Simulation summary

compound, system, theory, remark, result
substitutional Sb at a site 1.2 Å below the Cu(110) surface, Sb relaxes off the site, rev-vdW-DF2, -, height of the antimony atom over the uppermost atoms of the pristine surface 1.24 Å; displacement Δr of Sb from its nominal lattice site 2.40 Å; r(Sb–nearest Cu) 2.56 Å; net Bader charge of Sb 0.05 e; maximum host-atom displacement 0.06 Å
substitutional Sb at a site 1.8 Å below the Ir(100) surface, -, rev-vdW-DF2, "the real surface reconstructs, unlike this one; metastable, as the impurity lies over 1 eV lower away from the site", height of the antimony atom over the uppermost atoms of the pristine surface -1.76 Å; displacement Δr of Sb from its nominal lattice site 0.06 Å; r(Sb–nearest Ir) 2.69 Å; net Bader charge of Sb 1.06 e; maximum host-atom displacement 0.08 Å
Sb in place of one Mo atom 0.7 Å below the stepped Mo(321) surface, -, rev-vdW-DF2, -, height of the antimony atom over the uppermost atoms of the pristine surface -0.13 Å; displacement Δr of Sb from its nominal lattice site 0.65 Å; r(Sb–nearest Mo) 2.78 Å; net Bader charge of Sb -0.34 e; maximum host-atom displacement 0.08 Å
CsCl-type RuSi(110) slab with one Sb-for-Ru substitution 4.2 Å below its Ru/Si-terminated surface, -, rev-vdW-DF2, -, height of the antimony atom over the uppermost atoms of the pristine surface -4.12 Å; displacement Δr of Sb from its nominal lattice site 0.12 Å; r(Sb–nearest Si) 2.69 Å; r(Sb–nearest Ru) 2.82 Å; net Bader charge of Sb 0.22 e; maximum host-atom displacement 0.31 Å
Sb in place of one Rh atom 4.0 Å below the Rh(110) surface, -, rev-vdW-DF2, -, height of the antimony atom over the uppermost atoms of the pristine surface -3.88 Å; displacement Δr of Sb from its nominal lattice site 0.08 Å; r(Sb–nearest Rh) 2.71 Å; net Bader charge of Sb 0.77 e; maximum host-atom displacement 0.09 Å
Sb in place of one Rh atom 0.2 Å below the Al/Rh-terminated RhAl(110) surface, Sb relaxes off the site, rev-vdW-DF2, -, height of the antimony atom over the uppermost atoms of the pristine surface 1.38 Å; displacement Δr of Sb from its nominal lattice site 1.57 Å; r(Sb–nearest Al) 2.97 Å; r(Sb–nearest Rh) 3.21 Å; net Bader charge of Sb -0.51 e; maximum host-atom displacement 0.16 Å
Sb in place of one Ti atom 1.0 Å below the Si-terminated C54-TiSi2(111) surface, "axes a < b < c, Sb relaxes off the site", rev-vdW-DF2, the clean surface is partly reconstructed, height of the antimony atom over the uppermost atoms of the pristine surface 1.07 Å; displacement Δr of Sb from its nominal lattice site 2.09 Å; r(Sb–nearest Si) 2.62 Å; net Bader charge of Sb 0.05 e; maximum host-atom displacement 0.33 Å
Sb_Ni defect 0.5 Å beneath the Ni/Si-terminated (111) surface of NiSi, axes b < a < c, rev-vdW-DF2, "a host atom moved far off its site; metastable, as the impurity lies lower away from the site", height of the antimony atom over the uppermost atoms of the pristine surface -0.07 Å; displacement Δr of Sb from its nominal lattice site 0.51 Å; r(Sb–nearest Ni) 2.63 Å; r(Sb–nearest Si) 2.79 Å; net Bader charge of Sb 0.16 e; maximum host-atom displacement 1.37 Å
substitutional Sb at a site 4.5 Å below the Pd(111) surface, -, rev-vdW-DF2, -, height of the antimony atom over the uppermost atoms of the pristine surface -4.47 Å; displacement Δr of Sb from its nominal lattice site 0.04 Å; r(Sb–nearest Pd) 2.77 Å; net Bader charge of Sb 0.80 e; maximum host-atom displacement 0.06 Å
substitutional Sb at a site 2.1 Å below the Ru(0001) surface, -, rev-vdW-DF2, -, height of the antimony atom over the uppermost atoms of the pristine surface -2.03 Å; displacement Δr of Sb from its nominal lattice site 0.02 Å; r(Sb–nearest Ru) 2.67 Å; net Bader charge of Sb 0.58 e; maximum host-atom displacement 0.11 Å
substitutional Sb at the Mo site 0.6 Å below the Si-terminated Mo3Si(110) surface, Sb relaxes off the site, rev-vdW-DF2, -, height of the antimony atom over the uppermost atoms of the pristine surface 0.95 Å; displacement Δr of Sb from its nominal lattice site 2.38 Å; r(Sb–nearest Si) 2.68 Å; r(Sb–nearest Mo) 2.91 Å; net Bader charge of Sb 0.02 e; maximum host-atom displacement 0.09 Å
Sb in place of one Nb atom 4.1 Å below the Si-terminated NbSi2(10-12) surface, -, rev-vdW-DF2, "metastable, as a structure with a displaced host atom lies lower", height of the antimony atom over the uppermost atoms of the pristine surface -3.89 Å; displacement Δr of Sb from its nominal lattice site 0.37 Å; r(Sb–nearest Si) 2.70 Å; r(Sb–nearest Nb) 2.93 Å; net Bader charge of Sb 0.07 e; maximum host-atom displacement 0.44 Å
Sb substituting for one Al atom at a depth of 5.4 Å in Al-terminated Al3Ti(110), -, rev-vdW-DF2, -, height of the antimony atom over the uppermost atoms of the pristine surface -5.30 Å; displacement Δr of Sb from its nominal lattice site 0.06 Å; r(Sb–nearest Al) 2.79 Å; r(Sb–nearest Ti) 2.85 Å; net Bader charge of Sb -1.48 e; maximum host-atom displacement 0.17 Å
Sb in place of one Nb atom 2.2 Å below the Nb(110) surface, -, rev-vdW-DF2, -, height of the antimony atom over the uppermost atoms of the pristine surface -2.28 Å; displacement Δr of Sb from its nominal lattice site 0.04 Å; r(Sb–nearest Nb) 2.89 Å; net Bader charge of Sb -0.78 e; maximum host-atom displacement 0.10 Å